Computed values

formula; case; theory; remark; result
the 180° domain wall on (100) in polar orthorhombic (Pca21) HfO2; with the tetragonal pattern kept and the polar layers shifted by half a cell, strained across the polar axis by 0% along a and -3% along b; HSE06 on r2SCAN+rVV10 geometries; not checked against measurements; wall energy 474.4 mJ/m²
(10-10) 180° domain wall in wurtzite ZnO; zigzag inversion domain boundary of IDB* type, (0001) biaxial strain of +4%; r²SCAN; not checked against measurements; "wall energy 121.8 mJ/m²; barrier for the whole wall to move one step 118.8 mJ/m²; change in polarization across the wall 135.1 μC/cm²"
(11-20) 180° domain wall in wurtzite GaN; a-plane (armchair) inversion domain boundary, -2% basal-plane biaxial strain; HSE06 on r2SCAN+rVV10 geometries; not checked against measurements; "wall energy 406.8 mJ/m²; barrier for the whole wall to move one step 370.3 mJ/m²"
(100) 180° DW in polar Pca21-phase ZrO2; with the tetragonal pattern kept and the polar layers in register; RPA@r2SCAN on r2SCAN+rVV10 geometries; "not checked against measurements; in a short cell, with convergence untested"; "wall energy 197 mJ/m²; barrier for the whole wall to move one step (with oxygen staying in its cation tetrahedron) 66.0 mJ/m²"